Simulation summary

[DFT-PBEsol] ordered Ga0.4Al0.6P0.6As0.4 (space group No. 44) (remark: without LO-TO splitting): highest zone-center phonon = 427 cm⁻¹
[PET-MAD-S 1.6 (machine-learned potential)] AuLiCuPSe4 (space group I-4) (remark: without LO-TO splitting): highest zone-center phonon = 379 cm⁻¹
[HSE06+D3(BJ)] Mo3S3Se2Te (space group No. 8) (remark: without LO-TO splitting): highest zone-center phonon = 454 cm⁻¹
[DFT-r2SCAN] Mg3Ga2O6 (magnesium gallium oxide) (space group No. 160) (remark: without LO-TO splitting): highest zone-center phonon = 706 cm⁻¹
[SOGGA11] Na2SrSiO4 (space group No. 121) (remark: doubtful: it relaxed to a cell whose proportions differ from the given one's by over 8%; without LO-TO splitting): highest zone-center phonon = 860 cm⁻¹
[DFT-r2SCAN] Cu-Co-Pt-Ni compound Cu2Co2PtNi (space group No. 123), biaxially strained by -0.5% in the (001) plane (remark: without LO-TO splitting): highest zone-center phonon = 274 cm⁻¹
[HISS] Cs2AgRhH6 (space group P-3m1) (remark: without LO-TO splitting): highest zone-center phonon = 1872 cm⁻¹
[DFT-r2SCAN] CdZn2SSe2 (space group Cm), +2% uniaxial strain along [100] (remark: without LO-TO splitting): highest zone-center phonon = 291 cm⁻¹
[PET-OMAD-S (machine-learned potential)] NaAgS (sodium silver sulfide) (space group No. 129) (remark: without LO-TO splitting): highest zone-center phonon = 243 cm⁻¹
[DFT-HSE06] Sc-Zr-Ni compound ScZrNi2 (space group No. 123) (remark: without LO-TO splitting): highest zone-center phonon = 251 cm⁻¹
[DFT-PBEsol] Sr2InO4 (strontium indium oxide) (space group No. 139) (remark: without LO-TO splitting): highest zone-center phonon = 687 cm⁻¹
[rVV10] β-KrF2 (space group P42/mnm) (remark: without LO-TO splitting): highest zone-center phonon = 494 cm⁻¹